Calculated properties

[r2SCAN] monoclinic ZrO2 (#14), aluminum-tantalum pair (Al_Zr–Ta_Zr), in its lowest form at each charge (remark: not checked against measurements): lowest eigenvalue of the elastic dipole tensor in charge state 0 (positive for lattice expansion) = -20.2 eV, P2 (q = 0), elastic dipole tensor eigenvalue with P1 ≤ P2 ≤ P3 (positive for expansion) = -11.9 eV, largest eigenvalue of the defect force-dipole tensor at charge 0 (positive when the defect expands the lattice) = -5.6 eV
[HSE06 on r2SCAN geometries] InGaZnO4 in the amorphous state, Ga atom (bonded to 4 O; 3.54 Å from the defect) at interstitial H (charge +1; as a hydroxyl; nearest metals Ga at 2.3 Å, In at 2.5 Å, Zn at 2.5 Å, In at 2.8 Å and In at 3.4 Å) (remark: such values missed their lab check; a learned potential made the glass; includes a lasting rearrangement of the glass): ⁷¹Ga quadrupolar coupling constant C_Q = -14.2 MHz
[r2SCAN+rVV10//rev-vdW-DF2] CH3OH* on Rh(211) at an EtCp precoverage of 1.7 nm⁻², 1.78 nm² cell (remark: the same calculation in rev-vdW-DF2 missed its lab check on clean surfaces; the slab's lower magnetic state isn't used; the clean surface's cell may differ in width): change in adsorbate binding energy from the clean surface (positive = weakened, negative = strengthened) = 0.07 eV
[r2SCAN+rVV10] alpha-cristobalite SiO2 (101) surface carrying 4.9 × 10¹⁴ single silanols/cm², band of the antisymmetric C-H stretch of CH3 bonded to In (4 modes per cell) at the reacting site after the step Hf-O-H* + InMe3 → Hf-O-InMe2* + CH4 (earlier: HfCl4 binds at O-H and loses Cl as HCl, then H2O replaces the grafted group's Cl with OH, releasing HCl (three times)), 1.6 nm² cell (remark: not checked against measurements; the product may have lower forms): IR intensity per cell from the dynamic dipole normal to the surface = 8.3 km/mol
[transition-state theory on HSE06-D3(BJ)//r2SCAN+rVV10 with a ωB97M-V cluster correction] Si(110) surface with each topmost Si atom bonded to one H atom, etch step (*Si)(*SiH)2Si(CH3) + HF(g) → (*Si)(*SiH)SiF(CH3) + *SiH2 (HF breaking the Si-Si chain bond), 1.25 nm² cell (remark: r2SCAN+rVV10 missed its lab check on barriers): log base 10 of the number of barrier crossings per second per open site from the gas at 25 °C and 1 Torr = -31.6, log base 10 of the number of barrier crossings per second per open site from the gas at 250 °C and 1 Torr = -17.1, log base 10 of the number of barrier crossings per second per open site from the gas at 600 °C and 1 Torr = -9.2, log10 of the forward rate constant (s⁻¹) at 25 °C, starting from the adsorbed reactant = -24.6
[r2SCAN+rVV10] wurtzite GaN alloyed with Ca and Zr at 16.7% and 16.7% of the cation sites, respectively, (0001) film at +2% biaxial strain, one quasi-random Ga32Ca8Zr8N48 cell (remark: not checked against measurements): unit-cell dimension a = 3.423 Å, c-axis length = 5.179 Å
[HSE06 + transition-state theory with a kT/h prefactor] unsaturated bond on a C atom bonded to three Si atoms, close to the interface of Al2O3 on 4H-SiC(0001), 0.9 Å into the 4H-SiC from interface 2, the C face, (000-1), of 4H-SiC against Al2O3, total charge 0, reaction: C-H → bare C + H in a nearby bond (remark: one path at one site in one model; may include a change elsewhere in the stack; this method missed its lab check): log10(k_forward [s⁻¹]), ZPE included, at 125 °C = -25.0, log10(k_forward [s⁻¹]), ZPE included, at 400 °C = -9.3, log10 of the ZPE-corrected reverse rate constant in s⁻¹ at 125 °C = 4.7, log10 of the ZPE-corrected reverse rate constant in s⁻¹ at 400 °C = 8.3
[HSE06] sapphire (Al2O3), zinc-vacancy pair (Zn_Al–V_O), charge 0, spin 1/2, about C1 symmetry, nucleus: O with 4 Al at 1.87 to 1.98 Å, 3.9 Å from the atom with the most spin: local p-channel spin population (PAW-sphere projection) = 0.020 electrons
[PBEsol on HSE06 geometries] AlN, nickel-on-aluminum substitution, charge -1, spin 1, about Cs symmetry, nucleus: Al with 4 N at 1.85 to 1.92 Å, 3.06 Å from the atom with the most spin: ²⁷Al quadrupolar coupling constant = -4.46 MHz, Voronoi spin population of the atom = 0.004 electrons
[binary-encounter-Bethe (BEB) theory on Hartree-Fock orbitals with an ωB97M-V threshold] gaseous MoH2F3, name: trifluorodihydridomolybdenum (remark: not checked against measurements): electron collisional ionisation rate coefficient in a Maxwellian plasma with kT_e = 2 eV = 6.2e-17 m³/s
[HISS] V_O–F pair near the orthorhombic HfO2(100)/amorphous SiO2 heterointerface, 0.3 Å into the orthorhombic HfO2 from interface 1 (remark: one site in one model; not checked against measurements): ΔE_pass vs. F2 molecules (exothermic < 0), EF at midgap of o-HfO2 = -4.66 eV, passivation reaction energy (negative if exothermic) from HF, releasing 1/2 H2 (Fermi level at mid-gap of orthorhombic HfO2) = -1.62 eV
[r2SCAN on HSE06 geometries] GaN, magnesium-zinc pair (Mg_Ga–Zn_Ga), charge -1, spin 1/2, about C1 symmetry, nucleus: Mg with 4 N at 2.01 to 2.10 Å, part of the defect, 2.1 Å from the atom with the most spin: magnesium-25 quadrupole coupling constant eQV_zz/h = 6.69 MHz, Voronoi spin population of the atom = 0.011 electrons
[r2SCAN] In2O3 in the amorphous state, O atom (bonded to 4 In; to 3 In without the defect; 2.53 Å from the defect) at interstitial H (charge -1; as H on metal; nearest metals In at 1.7 Å, In at 3.1 Å, In at 3.1 Å, In at 3.2 Å and In at 3.5 Å) (remark: such values missed their lab check; a learned potential made the glass; usually not the lowest form at this charge; includes a lasting rearrangement of the glass): C_Q (e²qQ/h) of ¹⁷O = 1.71 MHz, asymmetry parameter η of the electric field gradient tensor = 0.23
[LAK on r2SCAN geometries] 4H polytype of SiC (P6₃mc) in which cadmium occupies 1.56% of the carbon sites (7.6×10²⁰ dopants per cm³), periodic array of neutral dopants, site beside 4 Si (hexagonal), at the undoped r2SCAN lattice, site symmetry 3m, no spin-orbit coupling (remark: not checked against measurements): M_rms·V_cell for dopant scattering of holes (q = 0.59 Å⁻¹, states 0.14 eV from Ev) = 94 eV Å³
[HSE06 ΔSCF on r2SCAN geometries] amorphous indium-gallium oxide (1:1 In:Ga), Ga atom (with a share of the trapped electrons; neighbours O at 1.82, 1.99, 2.01 and 2.09 Å; nearest metal Ga at 2.40 Å; 2.59 Å from the defect) at interstitial H (charge -1; as a hydroxyl; nearest metals Ga at 2.6 Å, In at 2.6 Å, In at 2.6 Å, Ga at 3.1 Å and In at 3.2 Å) (remark: not checked against measurements; a learned potential made the glass; it may ionize in a larger cell; metals trap two of the electrons, and in HSE06 such forms are almost never as stable as charge +1; includes a lasting rearrangement of the glass; without the cell's charged background, about 0.2 eV higher per unit of positive charge): EB(Ga 2p) − ⟨EB(Ga 2p, defect-free film)⟩ = -0.92 eV
[HSE06] a regular Si-Si bond with added F near the interface of Si4O5N2 on Si(001), 0.1 Å into the amorphous Si4O5N2 from interface 2 (remark: one site in one model; a lower state of another sort isn't counted; the defect moves or rebonds away from this site; includes a wider rearrangement of the stack; its depth differs with its charge; not checked against measurements): BE vs. interstitial F at depth 5.3 Å in Si (EF at Si CB edge, positive = bound) = 1.40 eV